{"formula": "triclinic MnV3O6", "sg": "No. 1", "case": "transition: Curie", "xc": "PBE+U linear response, mean field", "mean-field Curie temperature from linear-response theory [K]": 259}
{"formula": "cubic LuHfFe4", "sg": "No. 216", "case": "transition: Curie", "xc": "PBE linear response, mean field", "mean-field Curie temperature from linear-response theory [K]": 1156}
{"formula": "half-Heusler MnNiSb", "sg": "No. 216", "case": "transition: Curie", "xc": "PBE linear response, mean field", "mean-field Curie temperature from linear-response theory [K]": 1221}
{"formula": "trigonal MnCoSb2", "sg": "No. 164", "case": "transition: Curie", "xc": "PBE linear response, mean field", "mean-field Curie temperature from linear-response theory [K]": 476}
{"formula": "cubic MnCoIrGe", "sg": "No. 216", "case": "transition: Curie", "xc": "PBE linear response, mean field", "mean-field Curie temperature from linear-response theory [K]": 1127}
{"formula": "orthorhombic Sr2CrRuO6", "sg": "No. 36", "case": "transition: Curie", "xc": "r2SCAN linear response, mean field", "mean-field Curie temperature from linear-response theory [K]": 1051}
{"formula": "Cu2MnO3", "sg": "Cmc21", "case": "transition: Curie", "xc": "PBE linear response, mean field", "mean-field Curie temperature from linear-response theory [K]": 422}
{"formula": "tetragonal Mn2NiAuSb2", "sg": "No. 115", "case": "transition: Curie", "xc": "r2SCAN linear response, mean field", "mean-field Curie temperature from linear-response theory [K]": 648}